1. RaSrBr₄ [R-3m, no. 166], neutral Ra vacancy, 24-site supercell: DFT (r2SCAN) (remark: doubtful: the moment doesn't fit the electron count, so bands are partly filled on this k-mesh) M_tot per cell 1.74 μB, largest single-site spin moment (m_max) 0.179 μB
2. 2H-silicon carbide, substitutional Re on the Si site, 1 of 36 replaced: DFT (PBEsol) M_tot per cell 1 μB, largest single-site spin moment (m_max) 0.460 μB
3. post-perovskite magnesium metagermanate [Cmcm, no. 63], substitutional Ir on the Mg site, 1 of 6 replaced: PBEsol+SOC M_tot per cell 0.941 μB, largest single-site spin moment (m_max) 0.642 μB, maximum absolute m_orb over all atomic sites 0.340 μB
4. LiVSe₂ [R3m, no. 160], substitutional Sn on the vanadium site, 1 of 7 replaced: DFT (r2SCAN) M_tot per cell 11 μB, largest single-site spin moment (m_max) 2.007 μB
5. cubic perovskite barium stannate, substitutional Lu on the Sn site, 1 of 8 replaced: PBEsol+D3(BJ) (remark: doubtful) M_tot per cell 0.005 μB, largest single-site spin moment (m_max) 0.000 μB
6. ordered Zr₀.₅Ti₀.₅GeO₄ [P2, no. 3], neutral Ge vacancy (site 2 of 2), 24-site supercell: optB86b-vdW M_tot per cell 4 μB, largest single-site spin moment (m_max) 0.585 μB
7. Fe9PtNi2 [P4/mmm], Cu substituting for Fe (next to 8 Fe), 1 in 18: DFT (PBEsol) (remark: doubtful: the cells may differ in a second way, such as a distortion that only some of them made, so their differences needn't come from the stated change) M_tot per cell 40.87 μB
8. InSc₃O₆ [Cm, no. 8], substitutional Zn on the Sc site (site 1 of 3), 11.1% Zn substitution: DFT (PBEsol) M_tot per cell 1 μB, largest single-site spin moment (m_max) 0.173 μB
9. calcium metagermanate perovskite [Pnma, no. 62], substitutional K on the Ca site, 25% K substitution: hybrid DFT (HSE06) (remark: doubtful) M_tot per cell 0.997 μB
10. α-cristobalite germanium dioxide [P4₁2₁2, no. 92], neutral Ge vacancy, 24-site supercell: PBEsol+SOC M_tot per cell 4 μB, largest single-site spin moment (m_max) 0.794 μB, maximum absolute m_orb over all atomic sites 0.001 μB
11. ordered Cd₂Sn₂.₅Ge₀.₅O₈ [P-1, no. 2], neutral Cd vacancy (site 2 of 2), 26-site supercell: DFT (PBEsol) M_tot per cell 2 μB, largest single-site spin moment (m_max) 0.419 μB
12. MoO3-II [P21/m], P substituting for Mo, 25% P: rVV10 M_tot per cell 1 μB, largest single-site spin moment (m_max) 0.450 μB
13. Rb₂LiVO₄ [Cmc2₁, no. 36], neutral Rb vacancy (7-fold site), 32-site supercell: DFT (PBEsol) (remark: doubtful: the cell isn't fully relaxed) M_tot per cell 1 μB, largest single-site spin moment (m_max) 0.104 μB
14. Mg2Zn5O7 [Immm], Cu substituting for Zn (site 2 of 3), 10% Cu: DFT (r2SCAN) M_tot per cell 1 μB, largest single-site spin moment (m_max) 0.660 μB
15. zinc blende magnesium selenide, substitutional Rh on the Mg site, 3.7% Rh substitution: DFT (r2SCAN) M_tot per cell 3 μB, largest single-site spin moment (m_max) 1.850 μB
16. double perovskite Sr2AlTaO6 [Fm-3m], In substituting for Ta, 1 in 4: hybrid DFT (HSE06) (remark: doubtful) M_tot per cell 0.500 μB, largest single-site spin moment (m_max) 0.047 μB